[ωB97M-V/C-PCM//B3LYP-D4] the aqueous oxidation of the Si-Ge bond of SiH2(OH)-GeH3 (a cluster model of SiGe) by H2O2 with HF, 3 further explicit waters, etchant at 1 mol/L, its parts already together, multistep oxidation (remark: this method missed its lab check; ωB97M-V's barriers for Ge and SiGe are far above those from measured etch rates): Gibbs energy barrier at 25 °C (largest rise from the reactants or any minimum reached first) = 90.7 kJ/mol, log10 of the Eyring rate per bond in s⁻¹ (25 °C, 1 mol/L of preassociated etchant) = -3.1
[PBE0-D3(BJ)/SMD//B3LYP-D4] Si–O bond breaking mediated by two HF in the SiO₂ model compound Si(OH)F₂-OSi(OH)₃ in water, associative alternative to the most favorable pathway found, 1 M etchant as a preformed complex, 3 added explicit waters (remark: this method missed its lab check): Gibbs energy barrier at 25 °C (largest rise from the reactants or any minimum reached first) = 38.2 kJ/mol
[r2SCAN-D4/SMD//B3LYP-D4] aqueous hydrolysis of the silicon–nitrogen bond by H2O in silicon nitride modeled as the SiF₃-N(SiH₃)₂ cluster, neat H₂O, associative path, 6 added explicit H₂O (remark: this method missed its lab check; the vibrations don't confirm a saddle; ωB97M-V's Si-N barriers are far below those from measured etch rates): Gibbs energy barrier at 25 °C (largest rise from the reactants or any minimum reached first) = 34.7 kJ/mol, log10 of the Eyring rate per bond in s⁻¹ (25 °C, in pure water) = 6.7
[ωB97M-V/C-PCM//B3LYP-D4] aqueous oxidation of the Si-Si bond of Si(OH)3-SiH2PH2 (a cluster model of phosphorus-doped silicon) by H2O2, pathway other than the lowest located, oxidation via two or more elementary steps, 3 additional waters treated explicitly, 1 molar etchant (remark: this method missed its lab check): Gibbs energy barrier at 25 °C (largest rise from the reactants or any minimum reached first) = 108.2 kJ/mol